First-principles data

compound; symmetry; system; method; distance from Mo to its farthest first-shell neighbor [Å]; volumetric strain [%]
PtMoS4; P2/m; at 0.5 GPa; rev-vdW-DF2; 2.433; -1.225